DFT results

We ran rev-vdW-DF2//r2SCAN+rVV10 on EtCOOH adsorbed on α-cristobalite SiO2(101) with 4.9 single silanols per nm² (not dissociated, surface concentration 0.61E14 cm-2) (remark: the same calculation in r2SCAN+rVV10 missed its lab check) and found that its electronic adsorption energy ΔE_ads, exothermic negative is -0.91 eV. When an O atom (neighbours Zn at 1.89 Å (which has 4 O), Ga at 1.97 Å (6 O), In at 2.19 Å (6 O), In at 2.34 Å (7 O); 2.52 Å from the defect) at interstitial H (charge 0; as H on metal; nearest metals Zn at 1.8 Å, Zn at 2.3 Å, In at 3.2 Å, Ga at 3.2 Å and In at 3.3 Å) in amorphous InGaZnO4 is calculated with HSE06 on r2SCAN geometries (remark: a learned potential made the glass; the structure isn't a minimum in HSE06; this form is never the stable one in HSE06), the s-orbital spin population in the atom's PAW sphere is 0.004 electrons and the on-site p spin magnetisation within the PAW radius is 0.096 electrons.